DFT results

[optB88-vdW] WC-type NbN, (11-20) slab, 8.8 Å slab (remark: doubtful: it includes the strain energy of another functional's geometry): surface energy γ = 3.22 J m⁻²
[DFT (PBEsol)] C11b TaNi2, (110) slab, 4.5 Å slab (remark: doubtful: it includes the strain energy of another functional's geometry): surface energy γ = 2.61 J m⁻²
[DFT (PBEsol)] zincblende TiC, (110) slab, 5.0 Å slab: surface energy γ = 2.09 J m⁻²; vs experimental value: TiC (Fm-3m): mean surface energy 1.19 J/m² (face)
[DFT (PBEsol)] Cr2GaC MAX phase, (11-20) slab, 4.3 Å slab (remark: doubtful): surface energy γ = 2.78 J m⁻²
[DFT (PBEsol)] Ag3 Al4 (R3m, No. 160), (11-20) slab, 4.4 Å slab: surface energy γ = 1.11 J m⁻²
[DFT (PBE)] As1 Fe2 Ga1 (P21, No. 4), (100) slab, 9.1 Å slab (remark: doubtful: it includes the strain energy of another functional's geometry): surface energy γ = 1.59 J m⁻²
[optB88-vdW] C1 Ge1 Si2 (P3m1, No. 156), (11-20) slab, 7.0 Å slab (remark: doubtful: it includes the strain energy of another functional's geometry): surface energy γ = 0.96 J m⁻²
[DFT (PBE)] Pb3 S2 Se1 (P-3m1, No. 164), (11-20) slab, 6.3 Å slab: surface energy γ = 0.58 J m⁻²
[DFT (PBE)] MnP-type NiSi (Pnma), (001) surface, 11.2 Å film: surface energy γ = 1.87 J m⁻²
[MEAM (force field)] Fe2CoNi (Imm2), (100) surface, 3.7 Å film: surface energy γ = 2.23 J m⁻²
[DFT (PBE)] Ge1 Mo1 Si1 (I4mm, No. 107), (110) slab, 11.5 Å slab (remark: doubtful: it includes the strain energy of another functional's geometry): surface energy γ = 1.91 J m⁻²
[CHGNet 0.3.0 (machine-learned potential)] fcc Pd, (110) slab, 9.7 Å slab: surface energy γ = 1.21 J m⁻²; vs experimental value: Pd (fcc, Fm-3m): mean surface energy 2.1 J/m²